According to Stillinger-Weber (force field), Cd₂HgS₃ (P3m1) has an average volume per atom of 24.9 A^3/atom.

According to MACE-MPA-0+D3(BJ) (machine-learned potential), NaCuO (I4/mmm) has a formation energy from the elements of -1.08 eV per atom.

According to DFT-PBEsol, Eu₂GaAl₃ (R-3m) ((0001) in-plane biaxial strain of -0.75%) has an ε_⊥ (normal to the (0001) plane) of 0.387 %.

At the DFT (r2SCAN) level, In₂GaAlO₆ (Cm) (ε_biax = +2% in the (001) plane, all other strains zero) shows an average nearest-neighbour interatomic distance of 1.959 Å, a d_min(In–first shell) of 2.018 Å and a largest In–ligand distance in the first coordination shell of 2.317 Å.